Simulation summary

1. VK2Cl4F2 in C2/m: r²SCAN+U+rVV10 mean electron mass 17.00 electron masses
2. IrLa4NSe2 in P2/m: r²SCAN+rVV10 absorption of a small sphere in water (400 to 700 nm) 6.6 μm²/μm³, absorption of a small sphere in water (700 to 1350 nm) 9.3 μm²/μm³
3. GaPt6Ba2As in R-3m: r2SCAN mean Bader basin volume (Ba) 25.8 Å³, mean Bader basin volume (Pt) 23.1 Å³, mean Bader basin volume (Ga) 13.2 Å³, mean Bader basin volume (As) 15.4 Å³
4. Sn6Mg5Ca in Immm: r2SCAN elastic constant (C11) 64.1 GPa, elastic constant (C12) 36.6 GPa, elastic constant (C13) 45.8 GPa, elastic constant (C22) 79.2 GPa, elastic constant (C23) 34.6 GPa, elastic constant (C33) 61.4 GPa
5. CdBiSe2Cl in C2/m: r²SCAN+rVV10 shifted to the HSE06 gap calculated onset above band gap 0.52 eV, onset of direct absorption at 10 per μm 2.79 eV, direct absorption at 589 nm 0.044 per μm, efficiency of an ideal solar cell 0.5 μm thick by direct absorption 10.8 %
6. NiFeTa4 in P4/mcc: r2SCAN mean Bader charge (Ta) 0.61 e, mean Bader charge (Fe) -1.17 e, mean Bader charge (Ni) -1.27 e
7. LaZn2Si2 in P4/nmm: r2SCAN volume 18.8 Å³ per atom
8. TiNb3O6 in R-3: r²SCAN+U quadrupole coupling size (Nb) 52.4 MHz, highest NQR line (Nb) 8.10 MHz